Computed values

* In4Au3RhBa2 (P-4m2): r2SCAN spectral width of the indefinite-permittivity range 0.00 eV, absorptive part ε_2 of the interband dielectric function averaged from 800 to 2500 nm 38